When VTi3C2Si2 (space group Pmm2) is calculated with r2SCAN+SOC, the formation energy per atom is -0.35 eV atom⁻¹.